We ran DD-RSH-CAM on Co on Ga's site in luzonite Ga3AlAs4 [P-43m] (an ordered alloy) (remark: this charge state isn't settled) and found that its nearest-neighbour Co–As distance, charge state -1 is 2.47 Å and its displacement of Co from the lattice site in charge state -1 is 0.00 Å.